Simulation summary

r²SCAN with a full core hole gives an O atom (of a hydroxyl; neighbours In at 2.25 Å (which has 5 O), In at 2.29 Å (6 O), In at 2.32 Å (6 O); H at 0.971 Å; 0.97 Å from the defect) at interstitial H (charge +1; as a hydroxyl; nearest metals Zn at 2.4 Å, In at 2.6 Å, Zn at 2.8 Å, In at 2.9 Å and In at 2.9 Å) in amorphous InZnO_x (In/Zn = 2/1) (remark: such values missed their lab check; a learned potential made the glass) an O K-edge NEXAFS onset shift referenced to the same atom without the defect of 2.20 eV and an O K-edge XAS centroid shift vs. the same atom in the defect-free structure of 1.22 eV. LAK with a full core hole on r²SCAN geometries predicts that the O atom (of those within 4 Å) whose 1s level changes most at an O vacancy (charge 0) in amorphous oxide with a metal composition of In:Ga:Zn = 2:3:1 (remark: such values missed their lab check; a learned potential made the glass; some sites may ionize in a larger cell; some sites include a lasting rearrangement of the glass) has an O K-edge XANES onset energy shift with respect to the same atom in the defect-free host, 32-site average of -0.24 eV, an O K-edge XANES onset shift vs. the same atom without the defect (min of 32 sites) of -1.20 eV, a shift in the O K-edge onset energy relative to the same atom in the defect-free structure, highest value among 32 sites of 0.54 eV, a 1σ width of the distribution of O K-edge absorption onset shifts over 32 sites of 0.41 eV, an average defect-induced shift in the oxygen K-edge absorption onset over the 6 sites with 2 In and 1 Ga bonded neighbours, each referenced to the same atom without the defect of -0.39 eV and an O K-edge NEXAFS onset shift from the defect-free reference at the same atom, averaged over 3 sites with 2 In, 1 Ga and 1 Zn nearest neighbors of 0.20 eV. r²SCAN with a full core hole predicts that an O atom (neighbours Ga at 1.84 Å (which has 4 O), In at 2.16 Å (4 O), In at 2.19 Å (6 O), In at 2.44 Å (6 O); 2.66 Å from the defect) at an O vacancy (charge +2; the missing O was bonded to 2 In, 1 Ga and 1 Zn; nearest metals Zn at 2.3 Å, Ga at 2.3 Å, In at 2.4 Å, In at 2.4 Å and Zn at 3.7 Å) in amorphous InGaZnO4 (cooled at 3 K/ps) (remark: such values missed their lab check; a learned potential made the glass) has an O K-edge NEXAFS onset shift referenced to the same atom without the defect of -0.02 eV and an O K-edge XAS centroid shift vs. the same atom in the defect-free structure of 0.18 eV. r²SCAN with half a core hole gives an O atom (of a hydroxyl; neighbours Ga at 1.97 Å (which has 5 O), Ga at 2.03 Å (5 O); H at 0.976 Å; 0.98 Å from the defect) at interstitial H (charge +1; as a hydroxyl; nearest metals Ga at 2.5 Å, Ga at 2.5 Å, Ga at 2.7 Å, Ga at 2.7 Å and Ga at 2.8 Å) in amorphous In-Ga-Zn oxide (In:Ga:Zn = 1:4:1) (remark: such values missed their lab check; a learned potential made the glass) an O K-edge NEXAFS onset shift referenced to the same atom without the defect of 1.83 eV and an O K-edge XAS centroid shift vs. the same atom in the defect-free structure of 1.03 eV. r²SCAN with half a core hole predicts that an O atom (of a hydroxyl; neighbours Zn at 1.91 Å (which has 4 O), Zn at 2.01 Å (4 O), Zn at 2.09 Å (5 O); H at 0.993 Å; 0.99 Å from the defect) at interstitial H (charge +1; as a hydroxyl; nearest metals Ga at 2.3 Å, Zn at 2.4 Å, Zn at 2.4 Å, Ga at 2.7 Å and Zn at 2.7 Å) in amorphous oxide with a metal composition of In:Ga:Zn = 1:3:2 (remark: such values missed their lab check; a learned potential made the glass) has an O K-edge NEXAFS onset shift referenced to the same atom without the defect of 1.62 eV and an O K-edge XAS centroid shift vs. the same atom in the defect-free structure of 1.38 eV. r²SCAN with half a core hole predicts that an O atom (neighbours Ga at 1.91 Å (which has 5 O), In at 2.12 Å (6 O), In at 2.13 Å (5 O); 2.78 Å from the defect) at an O vacancy (charge 0; the missing O was bonded to 1 In and 2 Ga; nearest metals In at 1.5 Å, Ga at 1.8 Å, Ga at 2.5 Å, Ga at 3.4 Å and Ga at 3.7 Å) in amorphous InGaO_x (In/Ga = 1/5) (remark: such values missed their lab check; a learned potential made the glass) has an O K-edge NEXAFS onset shift referenced to the same atom without the defect of -0.64 eV and an O K-edge XAS centroid shift vs. the same atom in the defect-free structure of 0.19 eV. r²SCAN with a full core hole gives an O atom (neighbours Ga at 1.85 Å (which has 4 O), Ga at 1.85 Å (4 O), In at 2.31 Å (5 O); 2.44 Å from the defect) at an O vacancy (charge 0; the missing O was bonded to 2 In and 2 Ga; nearest metals In at 1.9 Å, Ga at 2.1 Å, Ga at 2.2 Å, In at 2.4 Å and Zn at 2.9 Å) in amorphous oxide with a metal composition of In:Ga:Zn = 2:1:2 (remark: such values missed their lab check; a learned potential made the glass; it may ionize in a larger cell) an O K-edge NEXAFS onset shift referenced to the same atom without the defect of -0.14 eV and an O K-edge XAS centroid shift vs. the same atom in the defect-free structure of -0.08 eV. LAK with a full core hole on r²SCAN geometries gives an O atom (neighbours Ga at 2.07 Å (which has 6 O), In at 2.11 Å (6 O), In at 2.14 Å (6 O), In at 2.42 Å (7 O); 3.67 Å from the defect) at an O vacancy (charge +2; the missing O was bonded to 2 In and 2 Ga; nearest metals In at 1.8 Å, Ga at 2.1 Å, In at 2.2 Å, Ga at 2.6 Å and Ga at 3.4 Å) in amorphous InGaO_x (In/Ga = 2/1) (remark: such values missed their lab check; a learned potential made the glass; includes a lasting rearrangement of the glass) an O K-edge NEXAFS onset shift referenced to the same atom without the defect of 0.40 eV and an O K-edge XAS centroid shift vs. the same atom in the defect-free structure of -0.10 eV. r²SCAN with half a core hole predicts that a hydroxyl's O at interstitial H (charge +1) in amorphous oxide with a metal composition of In:Ga:Zn = 3:2:1 (remark: such values missed their lab check; a learned potential made the glass; some sites include a lasting rearrangement of the glass) has an O K-edge XANES onset energy shift with respect to the same atom in the defect-free host, 32-site average of 1.91 eV, an O K-edge XANES onset shift vs. the same atom without the defect (min of 32 sites) of 0.84 eV, a shift in the O K-edge onset energy relative to the same atom in the defect-free structure, highest value among 32 sites of 2.41 eV, a 1σ width of the distribution of O K-edge absorption onset shifts over 32 sites of 0.43 eV, an average defect-induced shift in the oxygen K-edge absorption onset over the 3 sites with 1 Ga and 1 Zn bonded neighbours, each referenced to the same atom without the defect of 1.98 eV and an O K-edge XAS onset shift versus the same atom in the defect-free cell, averaged over 4 sites with 2 In neighbours of 1.34 eV. LAK with a full core hole on r²SCAN geometries predicts that an O atom (neighbours Zn at 1.85 Å (which has 3 O), Ga at 1.87 Å (4 O), Ga at 1.91 Å (4 O); 1.99 Å from the defect) at an O vacancy (charge +2; the missing O was bonded to 1 Ga and 2 Zn; nearest metals Zn at 1.8 Å, Ga at 1.9 Å, Zn at 2.2 Å, Ga at 3.1 Å and Zn at 3.4 Å) in amorphous GaZnO_x (Ga/Zn = 1/2) (remark: such values missed their lab check; a learned potential made the glass; includes a lasting rearrangement of the glass) has an O K-edge NEXAFS onset shift referenced to the same atom without the defect of 0.19 eV and an O K-edge XAS centroid shift vs. the same atom in the defect-free structure of 0.00 eV. r²SCAN with a full core hole predicts that an O atom (of a hydroxyl; neighbours In at 2.16 Å (which has 5 O), In at 2.29 Å (6 O), In at 2.46 Å (6 O); H at 0.972 Å; 0.97 Å from the defect) at interstitial H (charge +1; as a hydroxyl; nearest metals In at 2.7 Å, In at 2.7 Å, In at 2.7 Å, In at 3.2 Å and In at 3.2 Å) in amorphous In-Ga-Zn oxide (In:Ga:Zn = 10:1:1) (remark: such values missed their lab check; a learned potential made the glass; the structure isn't a minimum in HSE06) has an O K-edge NEXAFS onset shift referenced to the same atom without the defect of 2.37 eV and an O K-edge XAS centroid shift vs. the same atom in the defect-free structure of 0.82 eV. r²SCAN with half a core hole predicts that an O atom (of a hydroxyl; neighbours In at 2.24 Å (which has 6 O), In at 2.27 Å (6 O), In at 2.33 Å (6 O); H at 1.007 Å; 1.01 Å from the defect) at interstitial H (charge +1; as a hydroxyl; nearest metals Zn at 2.2 Å, In at 2.5 Å, In at 2.5 Å, Zn at 2.7 Å and In at 2.8 Å) in amorphous InZnO_x (In/Zn = 5/1) (remark: such values missed their lab check; a learned potential made the glass) has an O K-edge NEXAFS onset shift referenced to the same atom without the defect of 2.08 eV and an O K-edge XAS centroid shift vs. the same atom in the defect-free structure of 1.94 eV. LAK with a full core hole on r²SCAN geometries gives an O atom (neighbours Ga at 1.80 Å (which has 4 O), Ga at 1.86 Å (6 O), Ga at 2.33 Å (5 O); 3.69 Å from the defect) at an O vacancy (charge 0; the missing O was bonded to 3 Ga; nearest metals Ga at 1.3 Å, Ga at 1.4 Å, Ga at 3.0 Å, Ga at 3.2 Å and Ga at 3.5 Å) in amorphous GaZnO_x (Ga/Zn = 5/1) (remark: such values missed their lab check; a learned potential made the glass; includes a lasting rearrangement of the glass) an O K-edge NEXAFS onset shift referenced to the same atom without the defect of -0.39 eV and an O K-edge XAS centroid shift vs. the same atom in the defect-free structure of -0.02 eV. r²SCAN with half a core hole gives an O atom (neighbours Ga at 1.82 Å (which has 3 O), Ga at 1.89 Å (4 O), Zn at 1.93 Å (3 O); 2.92 Å from the defect) at an O vacancy (charge +2; the missing O was bonded to 2 Ga and 2 Zn; nearest metals Ga at 2.5 Å, Zn at 2.6 Å, Zn at 3.0 Å, Ga at 3.1 Å and Zn at 3.1 Å) in amorphous GaZnO_x (Ga/Zn = 1/1) (remark: such values missed their lab check; a learned potential made the glass) an O K-edge NEXAFS onset shift referenced to the same atom without the defect of -0.14 eV and an O K-edge XAS centroid shift vs. the same atom in the defect-free structure of -0.08 eV. r²SCAN with half a core hole gives an O atom (of a hydroxyl; neighbours Zn at 2.02 Å (which has 4 O), Zn at 2.04 Å (4 O), Zn at 2.20 Å (5 O); H at 0.972 Å; 0.97 Å from the defect) at interstitial H (charge +1; as a hydroxyl; nearest metals Zn at 2.4 Å, Zn at 2.4 Å, Zn at 2.6 Å, Zn at 2.7 Å and Zn at 2.7 Å) in amorphous InZnO_x (In/Zn = 1/5) (remark: such values missed their lab check; a learned potential made the glass) an O K-edge NEXAFS onset shift referenced to the same atom without the defect of 2.21 eV and an O K-edge XAS centroid shift vs. the same atom in the defect-free structure of 1.13 eV. LAK with a full core hole on r²SCAN geometries predicts that an O atom (neighbours Ga at 1.91 Å (which has 4 O), Ga at 1.93 Å (5 O), In at 2.05 Å (5 O); 1.44 Å from the defect) at an O vacancy (charge +2; the missing O was bonded to 1 In and 2 Ga; nearest metals Ga at 1.7 Å, Ga at 2.0 Å, In at 2.5 Å, Ga at 3.0 Å and Ga at 3.0 Å) in amorphous InGaO_x (In/Ga = 1/2) (remark: such values missed their lab check; a learned potential made the glass) has an O K-edge NEXAFS onset shift referenced to the same atom without the defect of 0.50 eV and an O K-edge XAS centroid shift vs. the same atom in the defect-free structure of -0.06 eV.